CdSbAs in I212121, temperature: 900, bands: hse06, carriers: holes, doping: 19; perturbation theory (r2SCAN); high-frequency dielectric constant ε_∞ used in the AMSET calculation 15.2
Ba₄HgSi in I4; PBEsol; volume per atom 40.3 Å3/atom
Sb2As2Te5S in R3m, (0001) surface; r2SCAN+rVV10; γ_surf 0.17 J/m²
PbSn₃O₈ in Immm; r2SCAN+rVV10; magnetization M 0.00 μ_B/atom
orthorhombic Bi₂SiO₅ in Cmc2₁; HSE06 with spin-orbit coupling; offset of the smallest direct gap above the band gap from the HSE06 hybrid functional with spin-orbit interaction 0.06 eV
Hf₂RhIrBi₂ (0 0 1) in P-4m2; r2SCAN+rVV10; γ_surf 1.75 J/m²
Sr₉As₄O₃ in Cmc2₁, non-spin-polarized; r2SCANh; formation energy from the elements -1.98 eV/atom
YBiAl₂O₆ in R3; r2SCAN; compression modulus 164 GPa
Cu₂Be₁₃Te₁₄ in R3m; r2SCAN+rVV10; volume per atom 22.3 Å3/atom
CaBi3O7 in Pnma; r2SCAN, for the best-conducting or the mean polarisation; photon energy at which the interband ε_2 reaches 1 for the best-conducting or the mean polarization 1.22 eV; lowest plasmon energy for the electric field along the most conductive direction or averaged over directions 0.85 eV
Ba₃Cu₂O₆ in Cmmm; r2SCAN with independent particles and HSE06's gap; polarization anisotropy of the absorption onset 0.13 eV; IPA optical dielectric constant 5.24; photovoltaic efficiency limit for an absorber thickness of 500 nm 20.5 %; linear absorption coefficient at a wavelength of 589 nm 13.14 per μm
Nb₂O₃F₃ in Cmm2; HSE06; computed min. direct gap 1.76 eV; mass density 3.94 g/cc
TaWReBe in F-43m; r2SCAN; magnetization M 0.00 μ_B/atom
AcAg2Cd in Fm-3m; r2SCAN; volume per atom 25.2 Å3/atom
Pt₅Al₂O₄ (01-12) in P3m1; r2SCAN; γ_surf 1.52 J/m²
Y₂HfS₅ (1 0 3) in Pnma; r2SCAN+rVV10; γ_surf 0.89 J/m²
BaSrBiZnO₆ in F-43m; r2SCAN (remark: the magnetic order is undecided); magnetization M 0.06 μ_B/atom
alpha-La₂S₃; r2SCAN+rVV10; mass density 4.98 g/cc; decomposition energy ΔE_d (compound minus competing phases) -77 meV per atom; cohesive energy 6.08 eV/atom; vs expt.: density = 4.9 g/cm³ (α, pycnometry); La2S3 (phase not stated): cohesive energy = 6.04 eV per atom (heats of formation)
Mo₂Si (3 2 1) in I4/mcm; r2SCAN; γ_surf 2.68 J/m²
MgCu₃ (1 1 1) in Pm-3m; r2SCAN; γ_surf 1.23 J/m²
BeTe in F-43m; phonons at Γ and the response to a field (r2SCAN); total (electronic + ionic) dielectric constant passed to AMSET 8.2; effective polar-optical-phonon (POP) energy 62 meV
PbSnS₂ in P2₁/c; HSE06; computed min. direct gap 1.64 eV
PbIn₄Te₃ in I4/mcm; r2SCAN+rVV10; magnetization M 0.00 μ_B/atom
Al₂MoN₄ in I-42d; r2SCAN; mass density 4.13 g/cc; decomposition energy ΔE_d (compound minus competing phases) 175 meV per atom; cohesive energy 5.51 eV/atom
Al₆O₃(PO₄)₄ in C2; r2SCAN; shear modulus of elasticity 37 GPa; elastic modulus 88 GPa
Cs₇Li₄TlTa₄O₁₆ in P1; r2SCANh; total (electronic + ionic) dielectric constant 10.4
ZnSnO₂ in Pca2₁; r2SCAN; computed Kane energy at the minimum direct band gap 2.71 eV
Sr₂ReC₂ in Pnma; PBEsol; magnetization M 0.00 μ_B/atom
Ca₂Lu₃N₄ in P-3m1; Ziman's formula (on r2SCAN's electron-phonon coupling, with PBEsol's spin-orbit correction); d ln ρ_e-ph/dT at T = 300 K (r2SCAN, SOC-corrected where applicable) 0.437 % per K
Ni3SiO5 in C2/m; r2SCAN; compression modulus 183 GPa
LiGaGe2Si5As2 in P31m, (10-12) surface; r2SCAN+rVV10 (remark: may be polar); γ_surf 1.26 J/m²
Mg₃As₂I₁₂ (01-11) in P622; r2SCAN; γ_surf 0.05 J/m²